Q: What does transition-state theory on optB88-vdW//r²SCAN+rVV10 (no better than guessing on published processes) give for the initial uptake of bis(ethylcyclopentadienyl)ruthenium after the inhibitor iodoethane (100 Pa; a full layer wherever it stays) on bare Ru(0001) versus methylated amorphous SiO2 (a model of SiOCH), with 2.8 Si-CH3 and 1.4 OH per nm² (precursor pressure of 10 Pa) (remark: r2SCAN+rVV10 missed its lab check on sticking probabilities; first steps on ideal surfaces, not a film's selectivity; one patch of a glass that a learned potential made; the limits are for a further step that takes 1 s or no time; the slab may have a lower form; this approach missed its lab check on selectivity; uptake on Ru(0001) is rough; uptake on SiOCH may be too high)?
A: The lower bound on log10 of the ratio of uptake rates, Ru(0001) to SiOCH, at 150 °C is 6.2 and the upper bound of log_10(r_Ru(0001)/r_SiOCH), r = uptake rate, at 150 °C is 9.9.